{"formula": "GdScO2", "sg": "No. 166", "case": "at 12 gigapascals", "xc": "PBEsol+U", "largest on-site spin moment [μB]": 6.847}
{"formula": "Ba2CoZnO2Se2", "sg": "P3m1", "xc": "optB88-vdW+U", "remark": "not the ground state", "largest on-site spin moment [μB]": 2.553}
{"formula": "Ag2FeSnS4", "sg": "Fmm2", "xc": "TM", "largest on-site spin moment [μB]": 3.107}
{"formula": "MnZn3Te4", "sg": "No. 111", "case": "under biaxial strain of -1.6% in the (110) plane", "xc": "r2SCAN+rVV10", "largest on-site spin moment [μB]": 4.485}
{"formula": "MgVO3", "sg": "No. 63", "case": "under uniaxial strain of -3% in the [001] direction", "xc": "AM05", "largest on-site spin moment [μB]": 0.973}
{"formula": "FeAuF6", "sg": "R-3", "case": "-0.8% biaxial strain in the (10-10) plane", "xc": "DFT (PBEsol)", "largest on-site spin moment [μB]": 3.481, "energy relative to the unstrained structure [meV/atom]": 0.284, "half-trace of the in-plane stress tensor (compression negative) [GPa]": -0.385}
{"formula": "BaCu3O4", "sg": "Cmmm", "case": "+3% uniaxial strain along [001]", "xc": "r2SCAN meta-GGA", "largest on-site spin moment [μB]": 0.566, "energy relative to the unstrained structure [meV/atom]": 2.600, "uniaxial stress (tension positive) [GPa]": 1.845}
{"formula": "Fr2Mn2BrCl5", "sg": "No. 38", "case": "under uniaxial strain of +1.6% in the [100] direction", "xc": "HSE06 hybrid DFT", "remark": "not the ground state", "largest on-site spin moment [μB]": 4.619}